Simulation summary

## Ti₂AlN(0001) covered by hexagonal C(0001)
r2SCAN+rVV10 results
ideal work of separation (W_sep): 2.37 J/m2
d_min (film–substrate): 2.15 Å
Φ(C) − Φ(Ti₂AlN): -0.481 eV

## LaPt₂(100) covered by Na(110), coincidence cell 2
r2SCAN+rVV10 results
ideal work of separation (W_sep): 1.25 J/m2
d_min (film–substrate): 2.78 Å
Φ(Na) − Φ(LaPt₂): -1.08 eV

## Cu₂ZnSnS₄(001) covered by La₃TaO₇(100)
r2SCAN+rVV10 results
ideal work of separation (W_sep): 1.79 J/m2
d_min (film–substrate): 1.98 Å
interfacial dipole energy: -2.96 eV

## I4/m Ti4O5(100) on Fm-3m TiN(100), fit 2
r2SCAN+rVV10 results
ideal work of separation (W_sep): 2.04 J/m2
d_min (film–substrate): 2.04 Å
Φ(Ti₄O₅) − Φ(TiN): -0.0386 eV

## MgSiAs₂(100) covered by cubic HfO₂(111)
r2SCAN+rVV10 results
ideal work of separation (W_sep): 0.881 J/m2
d_min (film–substrate): 1.70 Å
interfacial dipole energy: -1.34 eV

## Sn-ended Zr₂SnC(0001) (211 MAX type)–K(110) interface
r2SCAN+rVV10 results
separation work: 1.27 J/m2
work of adhesion Wad (at most 2γ_metal): 0.265 J/m2
angle of contact: 0 °
equilibrium interface separation deq: 2.85 Å

## Mo₂N(100) (anti-anatase type)–Au(111) interface
r2SCAN+rVV10 results
separation work: 2.76 J/m2
work of adhesion Wad (at most 2γ_metal): 2.45 J/m2
angle of contact: 0 °
equilibrium interface separation deq: 2.39 Å

## La₂SiO₅(100) covered by Nb₂B₃(010)
r2SCAN+rVV10 results
remark: this method failed a lab check: work of separation
ideal work of separation (W_sep): 1.85 J/m2

## P63/mmc V2AlC(0001) on Pbcn V2C(010)
r2SCAN+rVV10 results
ideal work of separation (W_sep): 5.20 J/m2
d_min (film–substrate): 2.05 Å
Φ(V₂AlC) − Φ(V₂C): 1.16 eV

## R-3m RbLaS2(10-14) on Pm-3m BaSnO3(110)
r2SCAN+rVV10 results
ideal work of separation (W_sep): 0.790 J/m2
d_min (film–substrate): 2.40 Å
interfacial dipole energy: -0.365 eV

## MgRh₂O₄(110) covered by CoSn₂(101)
r2SCAN+rVV10 results
remark: this method failed a lab check: work of separation
ideal work of separation (W_sep): 2.72 J/m2

## P-3m1 CaCd2P2(10-11) on I-42d AgAlSe2(110), fit 2
r2SCAN+rVV10 results
ideal work of separation (W_sep): 0.508 J/m2
d_min (film–substrate): 2.41 Å
interfacial dipole energy: -1.23 eV

## BaTiF₆(112̄0) covered by CuAlS₂(101)
r2SCAN+rVV10 results
ideal work of separation (W_sep): 0.378 J/m2
d_min (film–substrate): 1.78 Å
interfacial dipole energy: 1.17 eV

## ThIr₅(0001) covered by W₂C(010), coincidence cell 2
r2SCAN+rVV10 results
ideal work of separation (W_sep): 5.57 J/m2
d_min (film–substrate): 2.03 Å
Φ(W₂C) − Φ(ThIr₅): -0.692 eV

## CuGaS₂(110) covered by Mg₂Si(110), coincidence cell 2
r2SCAN+rVV10 results
ideal work of separation (W_sep): 0.953 J/m2
d_min (film–substrate): 2.28 Å
interfacial dipole energy: -1.02 eV

## BiSe₂(100) covered by RbH(100)
r2SCAN+rVV10 results
ideal work of separation (W_sep): 0.665 J/m2
d_min (film–substrate): 1.94 Å
interfacial dipole energy: -1.80 eV

## Li₂Se(110) covered by CaO(100)
r2SCAN+rVV10 results
ideal work of separation (W_sep): 0.459 J/m2
d_min (film–substrate): 1.88 Å
interfacial dipole energy: -1.22 eV

## Au(100) covered by YSb(100)
r2SCAN+rVV10 results
ideal work of separation (W_sep): 1.74 J/m2
d_min (film–substrate): 2.65 Å
Φ(YSb) − Φ(Au): -1.05 eV

## Cu₂HgSiTe₄(001) covered by ZnTe(100)
r2SCAN+rVV10 results
ideal work of separation (W_sep): 0.908 J/m2
d_min (film–substrate): 2.55 Å
interfacial dipole energy: 0.649 eV

## YbIn(110) covered by Pt(110), coincidence cell 2
r2SCAN+rVV10 results
ideal work of separation (W_sep): 4.45 J/m2
d_min (film–substrate): 2.68 Å
Φ(Pt) − Φ(YbIn): 1.97 eV

## WSe₂(0001) covered by Cu₃NbSe₄(110)
r2SCAN+rVV10 results
ideal work of separation (W_sep): 0.332 J/m2
d_min (film–substrate): 2.37 Å
interfacial dipole energy: 0.554 eV

## BaSnO₃(110) covered by LaLuO₃(001), coincidence cell 2
r2SCAN+rVV10 results
ideal work of separation (W_sep): 3.00 J/m2
d_min (film–substrate): 2.08 Å
interfacial dipole energy: -0.516 eV

## P63/mmc Mg(10-10) on Pnma SrCaSn(100)
r2SCAN+rVV10 results
remark: this method failed a lab check: work of separation
ideal work of separation (W_sep): 0.939 J/m2

## ScS(100) covered by Tl(0001)
r2SCAN+rVV10 results
ideal work of separation (W_sep): 0.731 J/m2
d_min (film–substrate): 3.14 Å
Φ(Tl) − Φ(ScS): 0.837 eV

## P4/nmm Ta2Se(001) on Fm-3m Au(100)
r2SCAN+rVV10 results
ideal work of separation (W_sep): 0.961 J/m2
d_min (film–substrate): 2.70 Å
Φ(Ta₂Se) − Φ(Au): -1.45 eV

## GaGeTe(0001) covered by Ti₂AlN(0001)
r2SCAN+rVV10 results
remark: this method failed a lab check: work of separation
ideal work of separation (W_sep): 1.51 J/m2

## YCrO₃(100) covered by PtO₂(010), coincidence cell 3
r2SCAN+rVV10 results
ideal work of separation (W_sep): 2.96 J/m2
d_min (film–substrate): 1.90 Å
interfacial dipole energy: 2.83 eV

## double-layer MgPSe₃
r2SCAN+rVV10 results
remark: this method failed a lab check: work of separation
work of adhesion (Wad): 0.235 J/m2

## Pmn21 Cu2MgSiS4(010) on P42/nmc HfO2(101)
r2SCAN+rVV10 results
ideal work of separation (W_sep): 0.753 J/m2
d_min (film–substrate): 2.00 Å
interfacial dipole energy: 0.330 eV

## Fm-3m PbS(111) on Cmc21 K2S3(110)
r2SCAN+rVV10 results
ideal work of separation (W_sep): 0.442 J/m2
d_min (film–substrate): 3.09 Å
interfacial dipole energy: 0.200 eV

## GaSe(0001) (P6₃/mmc) covered by tetragonal YSi₂(103)
r2SCAN+rVV10 results
remark: this method failed a lab check: work of separation
ideal work of separation (W_sep): 0.343 J/m2

## I4/mmm Ba2ZnN2(101) on F-43m GaAs(111)A, fit 4
r2SCAN+rVV10 results
ideal work of separation (W_sep): 1.32 J/m2
d_min (film–substrate): 1.96 Å
interfacial dipole energy: -3.68 eV